Relaxed structures from a DFT study of interstitial Cu at the Cd core of the 30° Shockley partial in CdTe (F-43m)

They can include metastable forms and reference structures, such as a clean host or a free molecule. Learned potentials proposed many of the starting structures, and made any amorphous part.

The defect in the dipole's cell (Cd288CuTe288, charge -1), relaxed in r2SCAN:
577
Lattice="24.8616 -22.7179 1.0841 23.4425 22.7179 -1.3517 0 0 18.5481" pbc="T T T"
Cd 33.175 11.875 -0.661
Te 30.515 10.885 -0.553
Cd 17.076 11.776 -0.563
Te 17.107 14.636 -0.559
Te 27.884 7.092 -0.469
Cd 22.48 8.007 -0.461
Cd 30.546 8.055 -0.542
Te 22.469 10.853 -0.491
Cd 25.146 11.809 -0.492
Te 25.164 14.649 -0.456
Cd 19.797 15.575 -0.468
Cd 27.842 15.62 -0.5
Cd 27.963 4.257 -0.383
Te 19.861 18.424 -0.376
Te 27.887 18.453 -0.409
Cd 22.555 19.389 -0.358
Cd 25.513 0.474 -0.162
Cd 17.441 0.38 -0.063
Te 20.352 -4.249 0.125
Cd 23.011 -3.306 0.051
Cd 31.102 -3.326 0.078
Te 36.623 -4.139 0.157
Cd 36.596 -7.017 0.296
Cd 15.04 -3.244 0.347
Te 17.76 -8.04 0.35
Cd 12.412 -7.074 0.621
Cd 39.351 -3.368 0.65
Te 9.732 -8.028 0.739
Te 12.394 -4.277 0.696
Cd 7.127 -3.274 0.857
Te 47.56 -0.484 0.864
Cd 44.895 0.466 0.912
Te 7.225 -0.441 0.971
Cd 4.59 0.51 1.097
Te 39.819 -0.583 1.207
Te 4.862 3.344 1.336
Cd 7.584 4.265 1.342
Cd 39.917 4.368 1.368
Te 7.646 7.119 1.441
Te 39.929 7.182 1.428
Cd 37.346 0.73 1.54
Cd 10.364 7.993 1.548
Te 13.108 3.185 1.614
Cd 34.551 8.102 1.591
Te 34.53 10.922 1.635
Cd 13.057 11.811 1.626
Te 37.243 3.545 1.736
Te 15.752 7.044 1.725
Cd 15.767 4.176 1.775
Cd 31.991 4.256 1.803
Te 31.91 7.09 1.758
Cd 18.431 7.985 1.808
Cd 26.522 8.035 1.844
Te 18.432 10.843 1.764
Te 26.497 10.872 1.824
Cd 21.112 11.787 1.823
Cd 29.168 11.837 1.767
Te 21.142 14.636 1.849
Te 29.174 14.667 1.81
Te 21.259 3.307 1.921
Te 29.335 3.3 1.929
Cd 23.925 4.246 1.947
Te 23.851 7.086 1.863
Cd 23.825 15.594 1.863
Cd 26.567 19.413 1.916
Cd 13.585 0.312 1.985
Te 23.882 18.436 1.953
Cd 29.549 0.471 2.102
Te 18.866 -0.482 2.25
Te 26.889 -0.479 2.155
Te 34.888 -0.472 2.151
Cd 21.502 0.479 2.159
Te 32.499 -4.252 2.41
Te 24.382 -4.246 2.373
Cd 19.002 -3.306 2.449
Cd 27.053 -3.312 2.355
Te 21.679 -19.419 2.524
Cd 24.363 -18.445 2.451
Te 24.458 -15.605 2.537
Cd 27.144 -14.652 2.505
Te 27.17 -11.808 2.523
Cd 29.858 -10.874 2.534
Te 21.782 -8.021 2.543
Te 29.85 -8.025 2.484
Cd 24.453 -7.08 2.479
Cd 32.538 -7.107 2.532
Cd 35.185 -3.304 2.45
Cd 19.166 -14.615 2.639
Te 35.237 -11.855 2.611
Cd 21.818 -10.85 2.574
Te 37.933 -8.035 2.628
Te 16.366 -4.286 2.63
Te 19.144 -11.795 2.677
Cd 16.415 -7.097 2.676
Cd 13.767 -10.856 2.855
Te 13.749 -8.043 2.92
Cd 40.642 -7.18 2.867
Te 40.71 -4.328 2.965
Cd 43.406 -3.37 3.049
Cd 11.116 -3.274 3.041
Cd 8.404 -7.07 3.064
Te 8.432 -4.251 3.156
Te 11.179 -0.468 3.33
Te 43.728 -0.537 3.31
Cd 8.57 0.543 3.271
Te 3.252 -0.463 3.405
Cd 0.598 0.489 3.459
Cd 41.15 0.524 3.462
Te 41.205 3.342 3.672
Te 8.939 3.353 3.667
Cd 38.586 8.124 3.751
Cd 11.71 4.186 3.863
Te 11.692 7.054 3.89
Cd 35.847 4.49 4.001
Te 35.883 7.279 3.955
Cd 14.388 7.965 4.038
Te 14.395 10.839 3.96
Cd 33.181 11.867 3.959
Te 17.201 3.286 4.136
Te 19.805 7.077 4.141
Cd 30.552 8.053 4.071
Te 22.469 10.859 4.144
Te 30.518 10.884 4.074
Cd 17.085 11.756 4.09
Cd 25.146 11.814 4.143
Te 17.124 14.612 4.106
Cd 27.841 15.623 4.133
Te 33.29 3.332 4.173
Cd 19.869 4.229 4.227
Cd 27.965 4.258 4.231
Te 27.887 7.093 4.158
Cd 22.482 8.015 4.176
Te 25.163 14.653 4.178
Cd 19.812 15.556 4.181
Te 27.887 18.457 4.222
Te 25.305 3.307 4.271
Te 19.88 18.403 4.283
Cd 22.571 19.373 4.291
Cd 33.474 0.51 4.408
Te 14.895 -0.502 4.495
Te 22.873 -0.472 4.482
Te 30.853 -0.494 4.465
Cd 25.526 0.478 4.457
Cd 17.514 0.475 4.569
Cd 28.39 -18.436 4.741
Te 28.423 -4.251 4.685
Cd 23.022 -3.302 4.687
Cd 31.106 -3.329 4.708
Te 25.692 -19.394 4.765
Te 28.481 -15.59 4.821
Cd 31.182 -14.662 4.848
Cd 25.831 -10.862 4.842
Te 25.806 -8.023 4.802
Cd 28.485 -7.093 4.795
Te 20.367 -4.253 4.767
Te 36.623 -4.192 4.807
Cd 20.438 -18.426 4.873
Cd 23.15 -14.639 4.865
Te 23.152 -11.804 4.89
Te 31.208 -11.808 4.856
Cd 33.909 -10.901 4.932
Te 33.914 -8.033 4.861
Cd 20.431 -7.078 4.866
Cd 36.599 -7.072 4.937
Cd 15.021 -3.28 4.946
Te 20.473 -15.595 4.951
Cd 17.8 -10.853 5.004
Te 17.769 -8.036 4.991
Te 15.121 -11.778 5.166
Cd 12.414 -7.084 5.255
Cd 39.333 -3.383 5.261
Te 9.732 -8.032 5.37
Te 12.389 -4.277 5.354
Cd 7.128 -3.276 5.484
Te 47.639 -0.503 5.54
Te 7.238 -0.442 5.594
Cd 45.01 0.48 5.644
Te 39.619 -0.514 5.657
Cd 4.599 0.511 5.73
Cd 12.487 0.308 5.827
Te 4.869 3.344 5.97
Cd 7.598 4.258 5.999
Cd 39.958 4.385 5.996
Te 7.651 7.113 6.087
Te 39.922 7.19 6.064
Cd 37.236 0.775 6.158
Te 13.025 3.175 6.181
Cd 10.373 7.972 6.231
Te 37.254 3.527 6.276
Cd 34.516 8.167 6.282
Te 34.521 10.974 6.29
Cd 13.058 11.806 6.268
Cd 15.736 4.081 6.433
Te 15.729 6.978 6.365
Te 31.885 7.13 6.407
Te 18.428 10.813 6.414
Cd 29.169 11.837 6.394
Te 29.171 14.666 6.442
Cd 31.923 4.305 6.461
Te 23.854 7.088 6.495
Cd 18.401 7.951 6.455
Cd 26.524 8.037 6.472
Te 26.497 10.873 6.457
Cd 21.109 11.766 6.467
Te 21.148 14.616 6.499
Cd 23.83 15.582 6.508
Te 21.263 3.307 6.559
Te 29.293 3.307 6.573
Cd 23.927 4.248 6.576
Te 23.894 18.423 6.603
Cd 26.579 19.403 6.559
Te 34.862 -0.492 6.747
Te 26.856 -0.482 6.799
Cd 21.509 0.477 6.783
Cd 29.503 0.48 6.766
Te 18.873 -0.474 6.879
Te 24.379 -4.248 7.014
Te 32.496 -4.247 7.048
Cd 27.049 -3.315 6.993
Cd 24.403 -18.434 7.103
Cd 27.156 -14.645 7.143
Te 29.851 -8.021 7.12
Cd 24.451 -7.082 7.118
Cd 35.192 -3.351 7.091
Cd 18.987 -3.301 7.069
Te 21.723 -19.406 7.19
Te 24.471 -15.596 7.178
Te 27.174 -11.802 7.161
Cd 29.861 -10.869 7.17
Cd 21.818 -10.85 7.214
Te 21.78 -8.021 7.186
Cd 32.54 -7.105 7.165
Cd 19.168 -14.615 7.277
Te 35.24 -11.87 7.261
Te 19.143 -11.795 7.317
Te 37.938 -8.041 7.276
Cd 16.417 -7.075 7.307
Te 16.352 -4.269 7.261
Cd 13.77 -10.841 7.494
Cd 40.638 -7.148 7.497
Te 13.752 -8.029 7.56
Te 40.695 -4.286 7.589
Cd 8.401 -7.072 7.696
Cd 43.407 -3.359 7.681
Cd 11.077 -3.213 7.67
Te 8.417 -4.255 7.792
Te 43.595 -0.511 7.909
Cd 8.636 0.436 7.909
Cd 40.974 0.516 7.986
Te 3.288 -0.473 8.053
Cd 0.646 0.49 8.136
Te 11.226 -0.48 8.157
Te 8.92 3.291 8.315
Te 41.181 3.327 8.303
Cd 38.579 8.121 8.396
Cd 11.694 4.043 8.522
Te 11.701 6.959 8.544
Cd 35.847 4.417 8.593
Te 35.889 7.22 8.572
Te 14.394 10.824 8.594
Cd 33.164 11.898 8.615
Cd 14.372 7.95 8.662
Cd 30.524 8.079 8.721
Te 30.506 10.905 8.717
Cd 17.077 11.768 8.721
Te 17.113 14.629 8.737
Te 17.192 3.237 8.783
Te 33.265 3.34 8.792
Te 19.807 7.06 8.777
Te 27.869 7.102 8.8
Cd 22.484 8.003 8.814
Te 22.473 10.848 8.786
Cd 25.151 11.804 8.783
Te 25.169 14.644 8.821
Cd 19.805 15.563 8.813
Cd 27.848 15.615 8.774
Te 25.281 3.306 8.911
Cd 19.847 4.209 8.86
Cd 27.931 4.27 8.876
Te 19.873 18.412 8.913
Te 27.893 18.449 8.869
Cd 22.566 19.381 8.924
Te 14.857 -0.551 8.965
Cd 33.481 0.532 9.036
Te 22.844 -0.478 9.124
Te 30.863 -0.493 9.092
Cd 25.49 0.476 9.098
Cd 17.442 0.381 9.21
Te 28.419 -4.252 9.322
Cd 23.009 -3.308 9.324
Te 25.712 -19.392 9.419
Cd 28.407 -18.434 9.381
Te 25.806 -8.025 9.439
Cd 28.486 -7.096 9.434
Te 20.349 -4.248 9.398
Cd 31.1 -3.33 9.352
Cd 20.423 -18.433 9.515
Te 28.482 -15.589 9.461
Cd 31.178 -14.655 9.483
Cd 23.145 -14.645 9.503
Te 23.151 -11.81 9.528
Te 31.207 -11.802 9.493
Cd 25.83 -10.865 9.481
Te 33.91 -8.023 9.498
Cd 20.422 -7.073 9.504
Te 36.618 -4.194 9.454
Te 20.466 -15.602 9.589
Cd 17.794 -10.851 9.641
Cd 33.905 -10.886 9.563
Te 17.76 -8.033 9.625
Cd 36.597 -7.073 9.58
Cd 15.04 -3.241 9.622
Te 15.115 -11.783 9.802
Cd 12.414 -7.068 9.896
Cd 39.326 -3.366 9.907
Te 9.729 -8.009 10.013
Te 12.394 -4.272 9.97
Cd 7.131 -3.277 10.132
Te 47.578 -0.492 10.16
Cd 44.925 0.471 10.243
Te 39.592 -0.504 10.284
Te 7.235 -0.444 10.25
Cd 4.603 0.509 10.386
Te 4.866 3.343 10.618
Cd 7.588 4.264 10.618
Cd 39.945 4.369 10.644
Te 7.648 7.117 10.718
Te 39.917 7.178 10.701
Cd 10.366 7.991 10.823
Cd 37.232 0.773 10.931
Te 13.11 3.186 10.889
Te 37.235 3.529 10.898
Cd 34.521 8.15 10.89
Te 34.52 10.961 10.917
Cd 13.063 11.798 10.903
Te 15.754 7.044 11.001
Te 31.879 7.141 11.034
Te 18.435 10.841 11.046
Cd 29.168 11.838 11.049
Cd 15.769 4.176 11.05
Cd 31.893 4.321 11.089
Te 23.852 7.083 11.141
Cd 18.433 7.983 11.086
Cd 26.521 8.034 11.127
Te 26.498 10.87 11.103
Cd 21.117 11.783 11.101
Te 21.147 14.631 11.132
Te 29.175 14.668 11.089
Cd 23.83 15.589 11.141
Te 21.258 3.305 11.199
Te 29.273 3.305 11.199
Cd 23.925 4.243 11.23
Te 23.888 18.431 11.236
Cd 26.573 19.409 11.194
Cd 13.59 0.314 11.264
Te 26.833 -0.489 11.425
Te 34.835 -0.502 11.361
Cd 21.501 0.477 11.437
Cd 29.474 0.478 11.376
Te 18.864 -0.482 11.525
Te 24.373 -4.253 11.647
Cd 27.043 -3.32 11.631
Cd 24.389 -18.44 11.742
Te 32.486 -4.252 11.688
Cd 35.182 -3.36 11.744
Cd 19.002 -3.306 11.725
Te 21.707 -19.416 11.827
Te 24.462 -15.602 11.818
Cd 27.149 -14.651 11.783
Te 27.17 -11.807 11.801
Cd 21.813 -10.854 11.849
Cd 29.858 -10.875 11.81
Te 21.776 -8.026 11.818
Te 29.846 -8.026 11.76
Cd 24.448 -7.087 11.755
Cd 32.535 -7.111 11.81
Cd 19.16 -14.619 11.916
Te 35.238 -11.858 11.887
Te 37.94 -8.05 11.911
Te 16.365 -4.283 11.905
Te 19.138 -11.799 11.951
Cd 16.416 -7.094 11.953
Cd 13.767 -10.849 12.136
Cd 40.631 -7.133 12.137
Te 13.749 -8.037 12.197
Te 40.679 -4.272 12.235
Cd 8.405 -7.067 12.347
Cd 43.393 -3.363 12.316
Cd 11.119 -3.273 12.317
Te 8.434 -4.249 12.434
Te 43.574 -0.517 12.545
Cd 8.576 0.544 12.55
Te 11.185 -0.468 12.608
Te 3.255 -0.466 12.688
Cd 40.944 0.475 12.668
Cd 0.603 0.486 12.756
Te 41.168 3.303 12.941
Te 8.943 3.354 12.944
Cd 38.584 8.111 13.04
Cd 11.713 4.187 13.138
Cd 35.805 4.466 13.196
Te 11.694 7.056 13.166
Te 35.88 7.253 13.202
Te 14.398 10.842 13.241
Cd 14.391 7.967 13.315
Cd 33.177 11.872 13.258
Te 17.203 3.287 13.413
Te 33.232 3.359 13.401
Te 19.809 7.075 13.418
Te 27.883 7.091 13.444
Cd 30.543 8.06 13.378
Te 22.472 10.857 13.423
Te 30.515 10.889 13.361
Cd 17.081 11.778 13.359
Cd 25.149 11.811 13.423
Te 17.114 14.637 13.37
Cd 27.844 15.621 13.413
Cd 19.872 4.227 13.507
Cd 27.96 4.257 13.537
Cd 22.485 8.013 13.456
Te 25.166 14.65 13.457
Cd 19.805 15.572 13.451
Te 27.891 18.454 13.501
Cd 33.385 0.549 13.595
Te 25.301 3.304 13.558
Te 19.865 18.419 13.551
Cd 22.558 19.382 13.56
Te 30.795 -0.504 13.71
Te 14.899 -0.501 13.774
Te 22.865 -0.477 13.763
Cd 17.518 0.476 13.848
Cd 25.517 0.475 13.751
Cd 28.394 -18.436 14.024
Te 20.363 -4.259 14.042
Te 28.413 -4.258 13.96
Cd 23.018 -3.307 13.963
Cd 31.096 -3.332 13.995
Te 25.697 -19.397 14.058
Te 28.48 -15.591 14.1
Cd 31.181 -14.663 14.124
Cd 23.132 -14.649 14.141
Te 31.206 -11.81 14.132
Cd 25.822 -10.869 14.119
Te 25.799 -8.03 14.077
Te 33.909 -8.037 14.136
Cd 20.427 -7.084 14.143
Cd 28.478 -7.099 14.072
Te 36.626 -4.213 14.074
Cd 20.397 -18.441 14.151
Te 20.454 -15.609 14.227
Te 23.143 -11.813 14.166
Cd 33.907 -10.904 14.206
Cd 36.595 -7.082 14.212
Cd 15.023 -3.279 14.223
Cd 17.795 -10.862 14.282
Te 17.765 -8.044 14.266
Te 15.116 -11.791 14.44
Cd 12.414 -7.083 14.534
Cd 39.304 -3.247 14.525
Te 12.39 -4.277 14.631
Te 9.732 -8.028 14.654
Cd 7.131 -3.277 14.763
Te 47.562 -0.491 14.796
Te 7.242 -0.442 14.872
Te 39.328 -0.4 14.853
Cd 44.908 0.469 14.876
Cu 37.049 0.743 14.909
Cd 4.603 0.51 15.009
Cd 12.491 0.309 15.107
Te 4.874 3.343 15.25
Cd 7.602 4.26 15.275
Cd 39.816 4.295 15.25
Te 39.893 7.119 15.337
Te 37.163 3.307 15.378
Te 7.653 7.114 15.362
Te 13.027 3.177 15.457
Cd 10.375 7.976 15.505
Cd 13.057 11.817 15.546
Te 15.73 6.98 15.641
Cd 34.539 8.121 15.562
Te 34.528 10.936 15.565
Cd 15.737 4.083 15.708
Te 31.898 7.105 15.688
Cd 18.4 7.958 15.726
Te 18.426 10.82 15.679
Te 26.497 10.87 15.738
Cd 21.106 11.775 15.738
Cd 29.169 11.834 15.685
Te 29.171 14.664 15.724
Te 34.891 -0.465 15.783
Te 21.267 3.305 15.84
Cd 31.967 4.274 15.784
Te 23.857 7.085 15.776
Cd 26.527 8.034 15.761
Te 21.142 14.625 15.767
Cd 23.824 15.589 15.778
Cd 26.572 19.407 15.83
Te 29.32 3.298 15.857
Cd 23.933 4.245 15.867
Te 23.886 18.431 15.869
Te 26.868 -0.483 16.081
Cd 21.513 0.475 16.069
Cd 29.524 0.469 16.061
Te 18.877 -0.476 16.158
Te 24.376 -4.254 16.289
Te 32.5 -4.242 16.322
Cd 18.987 -3.304 16.345
Cd 27.046 -3.317 16.27
Cd 35.182 -3.283 16.318
Cd 24.367 -18.442 16.379
Cd 27.143 -14.65 16.418
Te 27.169 -11.806 16.436
Cd 29.857 -10.871 16.445
Te 29.851 -8.022 16.394
Cd 24.444 -7.089 16.394
Cd 32.54 -7.098 16.44
Te 21.685 -19.417 16.465
Te 24.457 -15.604 16.452
Te 35.242 -11.866 16.536
Cd 21.802 -10.866 16.489
Te 21.774 -8.034 16.461
Te 16.353 -4.275 16.536
Cd 19.128 -14.65 16.554
Te 19.129 -11.824 16.591
Te 37.936 -8.03 16.555
Cd 16.415 -7.081 16.582
Cd 13.768 -10.852 16.772
Te 13.751 -8.04 16.835
Cd 40.627 -7.105 16.756
Te 40.671 -4.244 16.832
Cd 43.384 -3.328 16.947
Cd 11.078 -3.213 16.947
Cd 8.4 -7.072 16.98
Te 8.418 -4.256 17.07
Te 43.492 -0.483 17.151
Cd 8.638 0.437 17.186
Cd 40.79 0.44 17.25
Te 3.262 -0.468 17.315
Te 11.227 -0.481 17.434
Cd 0.613 0.487 17.377
Cd 37.175 0.893 17.436
Te 8.923 3.291 17.591
Te 41.088 3.278 17.564
Cd 38.578 8.101 17.664
Cd 11.695 4.046 17.796
Cd 35.984 4.309 17.828
Te 11.701 6.962 17.818
Te 35.915 7.138 17.831
Cd 14.371 7.955 17.937
Te 14.393 10.83 17.87
Te 19.805 7.063 18.048
Te 17.191 3.236 18.057
Te 33.359 3.268 18.058
Cd 19.844 4.211 18.134
Te 14.858 -0.554 18.238
Cd 33.618 0.427 18.227
Te 25.305 3.305 18.193
Te 22.862 -0.475 18.404
Te 30.932 -0.491 18.359
Te 28.423 -4.254 18.596
Te 25.7 -19.396 18.683
Cd 28.396 -18.434 18.651
Te 28.479 -15.589 18.732
Te 25.805 -8.03 18.713
Cd 28.485 -7.097 18.707
Cd 20.327 -18.467 18.776
Cd 23.121 -14.66 18.774
Cd 31.176 -14.652 18.756
Te 23.143 -11.822 18.801
Te 31.21 -11.799 18.766
Cd 25.821 -10.871 18.754
Cd 33.908 -10.875 18.835
Te 33.919 -8.011 18.769
Cd 20.421 -7.075 18.778
Te 20.443 -15.628 18.86
Cd 17.792 -10.86 18.913
Te 15.116 -11.8 19.075
